Simulation summary

wurtzite ZnO with scandium substituted on 8.33% of cation sites and a compensating cation-vacancy concentration of 4.17% of cation sites, fully relaxed, one Zn42Sc4O48 SQS, uniform switching through the layered hexagonal (P6_3/mmc) structure
functional: r2SCAN+rVV10
remark: not checked against measurements
polarization switching barrier: 54.1 meV per formula unit
ΔE between final and initial polarization states, E_final − E_initial, with dopants kept on their original sites: -3.6 meV per formula unit